First-principles data

Within GW (G₀W₀@r2SCAN), Mg5STe4 [Imm2] is found to have a calculated band gap E_g of 3.51 eV.
Within HSE06, SbGaO₃ [No. 8] is found to have a calculated band gap E_g of 3.85 eV.
Within r²SCAN, a (001) film of Zr2C (about 9 Å thick, with Ti for the outermost Zr) is found to have a calculated band gap E_g of 0.00 eV.
Bi₂Ba₄O (1 0 0) [No. 107] (5.2 Å thick film) was studied in HSE06 (remark: doubtful: the cells may differ in a second way, such as a distortion that only some of them made, so their differences needn't come from the stated change), where its calculated band gap E_g equals 0.95 eV.
TiPt3Ag2 [P2/m] was studied in HSE06, where its calculated band gap E_g equals 0.00 eV.
Sn₄CdTe₅ (1 1 0) [No. 139] (9.4 Å thick film) was studied in HSE06, where its calculated band gap E_g equals 0.20 eV.
Within r2SCAN+D3(BJ), a sheet of VSn2PtS8 [Cm] (2 layers) (remark: doubtful: the gap is so narrow that the bands may be crossed or inverted) is found to have a calculated band gap E_g of 0.06 eV.
Within r²SCAN, Ir₄V₃Nb [No. 139] is found to have a calculated band gap E_g of 0.00 eV.
Within HISS, RhIr₈ (1 0 0) [No. 139] (4.1 Å thick film) is found to have a calculated band gap E_g of 0.00 eV.
Within PBEsol+DMFT, the (0001) surface of Pd3Ni [P63/mmc] (6.6 Å film) is found to have a calculated band gap E_g of 0.00 eV.
Within HSE06, AuPd₂RhMg₄ (11-20) [No. 166] (6.7 Å thick film) is found to have a calculated band gap E_g of 0.00 eV.
Within LDA, TiBaO₃ (0 1 0) [No. 15] (10.8 Å thick film) is found to have a calculated band gap E_g of 3.77 eV. Experimentally, TiBaO3 (P4mm) has a band gap of 3.3 eV (n-type).
Within r2SCAN+SOC, GaSc₅Te₄ (1 0 0) [No. 87] (9.1 Å thick film) is found to have a calculated band gap E_g of 0.00 eV.
Al₂SSe₂ (1 1 0) [No. 44] (10.8 Å thick film) was studied in HSE06, where its calculated band gap E_g equals 3.27 eV.
Zr2Zn3 [Cmcm] was studied in HSE06, where its calculated band gap E_g equals 0.00 eV.
HgCu₂SiSe₂Te₂ [No. 39] was studied in r2SCANh, where its calculated band gap E_g equals 1.12 eV.
NiAs-type TiSe (11-20) [No. 194] (10.1 Å thick film) was studied in r2SCAN+SOC, where its calculated band gap E_g equals 0.00 eV.
CaAl2B2O7 [R-3c] was studied in SCAN, where its calculated band gap E_g equals 5.34 eV.
Within HSE06, Sc₃TeSe (0 1 0) [No. 11] (3.9 Å thick film) is found to have a calculated band gap E_g of 0.00 eV.
Sc₂Te₃ (0 1 0) [No. 15] (6.1 Å thick film) was studied in HSE06, where its calculated band gap E_g equals 1.68 eV.
Within HSE06, B₈C₄SeS₃ [No. 5] is found to have a calculated band gap E_g of 2.02 eV.
PdPt₅ (1 1 0) [No. 123] (5.9 Å thick film) was studied in HSE06, where its calculated band gap E_g equals 0.00 eV.
Bi₂Ca₂Sr₂S (1 0 0) [No. 139] (12.9 Å thick film) was studied in HSE06, where its calculated band gap E_g equals 0.27 eV.
Within r²SCAN, Ga₅VTi₄ (1 1 0) [No. 123] (7.7 Å thick film) is found to have a calculated band gap E_g of 0.00 eV.